Computed values

non-crystalline InGaZnO<sub>4</sub>, O atom (bonded to 2 In and 1 Ga; 1.43 Å from the defect) at interstitial H (charge +1; as a hydroxyl; nearest metals Ga at 2.3 Å, In at 2.7 Å, In at 2.8 Å, Ga at 2.8 Å and In at 3.0 Å)
functional: LAK on r2SCAN geometries
remark: such values missed their lab check; a learned potential made the glass
quadrupole coupling C_Q of ¹⁷O: 3.13 MHz

Cu<sub>2</sub>O(100) slab with 5.6 bridge-bonded OH per nm² (native Cu oxide model), MoCl5 adsorbed, slab cell with a surface area of 1.43 nm²
functional: optB88-vdW//r2SCAN+rVV10
remark: not checked against measurements; an electron probably moves on adsorption; includes a rearrangement of the surface
molecular adsorption energy (negative if bound): -2.10 eV

Pt(MeCp)Me3 adsorbed on a free monolayer of MoS2, molecular adsorbate, areal density 0.72 nm⁻²
functional: HSE06-D3//r2SCAN+rVV10
remark: not checked against measurements
adsorption energy (negative if bound): -0.85 eV

Cu substituting for Ru at the Σ3 (111)[1-10] symmetric tilt grain boundary in CsCl-type RuAl, 3.24 solute atoms per nm²
functional: PBEsol + Landauer transport
remark: the same calculation in r2SCAN missed its lab check on pure metals' clean boundaries; the solute hardly binds there; the solute's site lies off the boundary plane; the functionals differ widely on the added resistance; may not be converged
specific resistance added to the clean boundary's: 0.080 fΩ m²
specific resistance: 1.57 fΩ m²
mean electron reflection probability: 68.6 %
Landauer conductance per area: 0.4356 ×10¹⁵ S/m²

wurtzite AlN [P6<sub>3</sub>mc, #186], substitutional germanium impurity at the aluminum site (Ge<sub>Al</sub>), charge 0, spin 1/2, about Cs symmetry, nucleus: Ge with 4 N at 1.97 to 2.00 Å, part of the defect and with the most spin
functional: HSE06
remark: this charge is never the stable one; the isotropic part lacks core polarization
principal ⁷³Ge hyperfine value (smallest in size): -580 MHz
principal ⁷³Ge hyperfine value (middle in size): -580 MHz
principal ⁷³Ge hyperfine value (largest in size): -604 MHz

gas-phase reaction MgBr2 → MgBr + Br
functional: PBE0-D3(BJ)
remark: not checked against measurements
bond dissociation enthalpy at 298 K: 387.7 kJ/mol
reaction entropy at 298 K and 1 bar: 128 J/(mol K)

the reaction MoCl5* + H* → MoCl4* + HCl* on Mo/N-terminated β-Mo2N(001)
functional: harmonic transition-state theory on RPBE//rev-vdW-DF2
remark: only an estimate, as no saddle converged; further bonds break past the saddle
log10 of the forward rate constant in s⁻¹ (200 °C, per site at unit coverages): -6.3
log10 of the forward rate constant in s⁻¹ (300 °C, per site at unit coverages): -2.6
log10 of the forward rate constant in s⁻¹ (400 °C, per site at unit coverages): 0.0
log10 of the backward rate constant in s⁻¹ (300 °C, per site at unit coverages): 5.0

gaseous IrCl(OH), name: chloro(hydroxo)iridium
functional: ωB97M-V//ωB97X-D3(BJ)
remark: not a one-electron transition, so may not be a spectrum's first strong band
Ir 5d share of the orbital emptied by vertical ionization: 51 %
Ir 6s share of the orbital emptied by vertical ionization: 44 %
root-mean-square radius of the orbital emptied by vertical ionization: 1.4 Å